{"formula": "La4Ti3O12", "sg": "R-3, #148", "case": "Mo_Ti (site 2 of 2), 1 out of 6", "xc": "r²SCAN", "substitutional energy [eV]": 4.57}
{"formula": "NaRuBi2O6", "sg": "P21/c", "case": "(001) surface, 4.0 Å film", "xc": "r²SCAN", "remark": "not the ground state", "surface energy [J/m²]": 0.85}